Cu6Au2Zn [C2/m]
functional: r2SCAN
interband contribution to ε2 at 0.5 eV: 102
interband contribution to ε2 at 0.75 eV: 77
interband contribution to ε2 at 1 eV: 43
interband contribution to ε2 at 1.25 eV: 23
interband contribution to ε2 at 1.5 eV: 13
interband contribution to ε2 at 2 eV: 9.3

Y3PdAu2 [P4/mmm, No. 123]
functional: r2SCAN
interband contribution to ε2 at 0.5 eV: 63
interband contribution to ε2 at 0.75 eV: 29
interband contribution to ε2 at 1 eV: 21
interband contribution to ε2 at 1.25 eV: 12
interband contribution to ε2 at 1.5 eV: 6.9
interband contribution to ε2 at 2 eV: 4.2

Mg2Co3Cu [R-3m]
functional: r2SCAN
interband contribution to ε2 at 3 eV: 11
interband contribution to ε2 at 5 eV: 5.8

Y4Pd12In [Im-3m, No. 229]
functional: r2SCAN
interband contribution to ε2 at 0.5 eV: 22
interband contribution to ε2 at 0.75 eV: 31
interband contribution to ε2 at 1 eV: 44
interband contribution to ε2 at 1.25 eV: 33
interband contribution to ε2 at 1.5 eV: 24
interband contribution to ε2 at 2 eV: 27

Sc2Ag4Zn5 [Fmmm, No. 69]
functional: r2SCAN
interband contribution to ε2 at 3 eV: 9.9
interband contribution to ε2 at 5 eV: 6.1

HfTaCu [P4/nmm, No. 129]
functional: r2SCAN
interband contribution to ε2 at 0.5 eV: 46
interband contribution to ε2 at 0.75 eV: 33
interband contribution to ε2 at 1 eV: 22
interband contribution to ε2 at 1.25 eV: 21
interband contribution to ε2 at 1.5 eV: 14
interband contribution to ε2 at 2 eV: 21

AgGa8Al5 [I-4, No. 82]
functional: r2SCAN
interband contribution to ε2 at 3 eV: 14
interband contribution to ε2 at 5 eV: 2.6

CrCo2Ru [P4/mmm, No. 123]
functional: r2SCAN
interband contribution to ε2 at 3 eV: 27
interband contribution to ε2 at 5 eV: 7.0

Ca3YZr2As6 [C2/m]
functional: r2SCAN
interband contribution to ε2 at 0.5 eV: 16
interband contribution to ε2 at 0.75 eV: 11
interband contribution to ε2 at 1 eV: 8.0
interband contribution to ε2 at 1.25 eV: 13
interband contribution to ε2 at 1.5 eV: 14
interband contribution to ε2 at 2 eV: 13

Au5SnGe [P4/mmm, No. 123]
functional: r2SCAN
interband contribution to ε2 at 0.5 eV: 58
interband contribution to ε2 at 0.75 eV: 52
interband contribution to ε2 at 1 eV: 43
interband contribution to ε2 at 1.25 eV: 32
interband contribution to ε2 at 1.5 eV: 30
interband contribution to ε2 at 2 eV: 21

Ca4PtN [C2/c]
functional: r2SCAN
interband contribution to ε2 at 0.5 eV: 30
interband contribution to ε2 at 0.75 eV: 27
interband contribution to ε2 at 1 eV: 25
interband contribution to ε2 at 1.25 eV: 13
interband contribution to ε2 at 1.5 eV: 9.6
interband contribution to ε2 at 2 eV: 5.1

Mg8Zn2Sn [C2/m, No. 12]
functional: r2SCAN
interband contribution to ε2 at 0.5 eV: 98
interband contribution to ε2 at 0.75 eV: 51
interband contribution to ε2 at 1 eV: 48
interband contribution to ε2 at 1.25 eV: 59
interband contribution to ε2 at 1.5 eV: 48
interband contribution to ε2 at 2 eV: 27

Mg3Sb [I4/mmm, No. 139]
functional: r2SCAN
interband contribution to ε2 at 3 eV: 21
interband contribution to ε2 at 5 eV: 3.7

Y3Pd7Si4 [C2/m]
functional: r2SCAN
interband contribution to ε2 at 3 eV: 11
interband contribution to ε2 at 5 eV: 6.6

ordered W0.25Mo0.75 [P4/mmm, No. 123]
functional: r2SCAN
interband contribution to ε2 at 0.5 eV: 41
interband contribution to ε2 at 0.75 eV: 26
interband contribution to ε2 at 1 eV: 23
interband contribution to ε2 at 1.25 eV: 19
interband contribution to ε2 at 1.5 eV: 22
interband contribution to ε2 at 2 eV: 28

ordered Ta1.5Nb0.5Co [Fmm2, No. 42]
functional: r2SCAN
interband contribution to ε2 at 3 eV: 22
interband contribution to ε2 at 5 eV: 13

Zn2In [P6_3/mmc, No. 194]
functional: r2SCAN
interband contribution to ε2 at 0.5 eV: 221
interband contribution to ε2 at 0.75 eV: 126
interband contribution to ε2 at 1 eV: 97
interband contribution to ε2 at 1.25 eV: 57
interband contribution to ε2 at 1.5 eV: 36
interband contribution to ε2 at 2 eV: 20

Sc4Ru2RhSn [R-3m, No. 166]
functional: r2SCAN
interband contribution to ε2 at 0.5 eV: 50
interband contribution to ε2 at 0.75 eV: 82
interband contribution to ε2 at 1 eV: 48
interband contribution to ε2 at 1.25 eV: 27
interband contribution to ε2 at 1.5 eV: 19
interband contribution to ε2 at 2 eV: 11

Ta5NiRu6 [Immm, No. 71]
functional: r2SCAN
interband contribution to ε2 at 0.5 eV: 48
interband contribution to ε2 at 0.75 eV: 41
interband contribution to ε2 at 1 eV: 30
interband contribution to ε2 at 1.25 eV: 28
interband contribution to ε2 at 1.5 eV: 27
interband contribution to ε2 at 2 eV: 30

CaAu10Bi [Pmmm, No. 47]
functional: r2SCAN
interband contribution to ε2 at 3 eV: 9.7
interband contribution to ε2 at 5 eV: 5.5

YPdGa [P-6m2]
functional: r2SCAN
interband contribution to ε2 at 0.5 eV: 55
interband contribution to ε2 at 0.75 eV: 42
interband contribution to ε2 at 1 eV: 34
interband contribution to ε2 at 1.25 eV: 26
interband contribution to ε2 at 1.5 eV: 18
interband contribution to ε2 at 2 eV: 13

Zr2RhAl3 [P6_3/mmc, No. 194]
functional: r2SCAN
interband contribution to ε2 at 0.5 eV: 45
interband contribution to ε2 at 0.75 eV: 39
interband contribution to ε2 at 1 eV: 39
interband contribution to ε2 at 1.25 eV: 29
interband contribution to ε2 at 1.5 eV: 24
interband contribution to ε2 at 2 eV: 20

ScPd8Cu2 [C2/m, No. 12]
functional: r2SCAN
interband contribution to ε2 at 3 eV: 13
interband contribution to ε2 at 5 eV: 6.2

Ta2Ru6B [Fm-3m]
functional: r2SCAN
interband contribution to ε2 at 3 eV: 32
interband contribution to ε2 at 5 eV: 14